DFT results

According to a collision-limit estimate on r2SCAN-D4//PBE0-D3(BJ), the gas-phase reaction MoCl5(NMe3) → MoCl5 + NMe3 (remark: not checked against measurements) has a log10 of an upper bound on the high-pressure rate constant in s⁻¹ at 200 °C of 9.6, a log10 of an upper bound on the high-pressure rate constant in s⁻¹ at 300 °C of 11.2 and a log10 of an upper bound on the high-pressure rate constant in s⁻¹ at 400 °C of 12.2.
According to a collision-limit estimate on PBE0-D3(BJ), the gas-phase reaction SnI4 → SnI3 + I (remark: not checked against measurements) has a log10 of an upper bound on the high-pressure rate constant in s⁻¹ at 200 °C of -6.0, a log10 of an upper bound on the high-pressure rate constant in s⁻¹ at 300 °C of -1.9 and a log10 of an upper bound on the high-pressure rate constant in s⁻¹ at 400 °C of 1.1.
According to a collision-limit estimate on PBE0-D3(BJ), the gas-phase reaction SnMe2(OMe)2 → SnMe(OMe)2 + Me (remark: not checked against measurements) has a log10 of an upper bound on the high-pressure rate constant in s⁻¹ at 200 °C of -11.6, a log10 of an upper bound on the high-pressure rate constant in s⁻¹ at 300 °C of -6.3 and a log10 of an upper bound on the high-pressure rate constant in s⁻¹ at 400 °C of -2.6.
At the a collision-limit estimate on ωB97M(2)//PBE0-D3(BJ) level, the gas-phase reaction Mo(iPrCp)2H2 → Mo(iPrCp)H2 + iPrCp (remark: not checked against measurements; far from the other functionals; a ground state's spin is unsure) shows a log10 of an upper bound on the high-pressure rate constant in s⁻¹ at 200 °C of -36.5, a log10 of an upper bound on the high-pressure rate constant in s⁻¹ at 300 °C of -25.9 and a log10 of an upper bound on the high-pressure rate constant in s⁻¹ at 400 °C of -18.5.
At the a collision-limit estimate on r2SCAN-D4//PBE0-D3(BJ) level, the gas-phase reaction AsMe2(SiMe3) → AsMe2 + SiMe3 (remark: not checked against measurements) shows a log10 of an upper bound on the high-pressure rate constant in s⁻¹ at 200 °C of -9.3, a log10 of an upper bound on the high-pressure rate constant in s⁻¹ at 300 °C of -4.4 and a log10 of an upper bound on the high-pressure rate constant in s⁻¹ at 400 °C of -0.9.
At the a collision-limit estimate on CCSD(T)//PBE0-D3(BJ) level, the gas-phase reaction MoF5(SH) → MoF5 + SH (remark: not checked against measurements) shows a log10 of an upper bound on the high-pressure rate constant in s⁻¹ at 200 °C of 5.0, a log10 of an upper bound on the high-pressure rate constant in s⁻¹ at 300 °C of 7.3 and a log10 of an upper bound on the high-pressure rate constant in s⁻¹ at 400 °C of 8.9.
According to a collision-limit estimate on r2SCAN-D4//PBE0-D3(BJ), the gas-phase reaction Ru(CO)4(NCMe) → Ru(CO)4 + MeCN (NCMe: acetonitrile) (remark: not checked against measurements) has a log10 of an upper bound on the high-pressure rate constant in s⁻¹ at 200 °C of 7.6, a log10 of an upper bound on the high-pressure rate constant in s⁻¹ at 300 °C of 9.4 and a log10 of an upper bound on the high-pressure rate constant in s⁻¹ at 400 °C of 10.7.
At the a collision-limit estimate on CCSD(T)//PBE0-D3(BJ) level, the gas-phase reaction W(NH2)5 → W(NH2)4 + NH2 (remark: not checked against measurements; a ground state's spin is unsure) shows a log10 of an upper bound on the high-pressure rate constant in s⁻¹ at 200 °C of -19.3, a log10 of an upper bound on the high-pressure rate constant in s⁻¹ at 300 °C of -13.0 and a log10 of an upper bound on the high-pressure rate constant in s⁻¹ at 400 °C of -8.5.